DFT results

| Formula | System | Theory | Remark | Theoretical band gap (at the transition state) [eV] |
|---|---|---|---|---|
| polar orthorhombic (Pca21) Hf0.5Zr0.5O2 with Tb on 6.25% of the cation sites and compensating vacancies on 1.56% of the O sites | stress-free, one quasi-random Hf15Zr15Tb2O63 cell, uniform polarization reversal with oxygen crossing the cation planes, through Pbcm | HSE06 on r2SCAN+rVV10 geometries | 4f levels left out | 4.9 |